ScNiO3 (R3) by PET-OMat-S (machine-learned potential) => C11 185.8 GPa, C12 171.4 GPa, C13 91.62 GPa, C33 215.8 GPa, C44 -40.91 GPa
PbTiO₂Te (P4/mmm) by MACE-MPA-0+D3(BJ) (machine-learned potential) => C11 191.1 GPa, C12 123.0 GPa, C13 -8.22 GPa, C33 107.2 GPa, C44 -1.03 GPa
SnO (F4̄3m) by PBE (remark: doubtful: the cell is unstable against strain in DFT) => C11 62.41 GPa, C12 57.91 GPa, C44 -30.74 GPa
CuPtMn₂ (F4̄3m) by MACE-MPA-0 (machine-learned potential) (remark: not the ground state) => C11 125.5 GPa, C12 148.4 GPa, C44 100.3 GPa